Simulation summary

We ran PBEsol on Sc2SbTe [R3m] and found that its lowest optical phonon at the zone centre (negative if imaginary) is 108.0 cm⁻¹, its resistivity from phonons at 300 K (in the basal plane) is 37.02 μΩ cm, its resistivity from phonons at 300 K (along c) is 100.6 μΩ cm, its electron-phonon coupling constant λ is 0.304 and its electrons' mean free path at 300 K is 4.591 nm.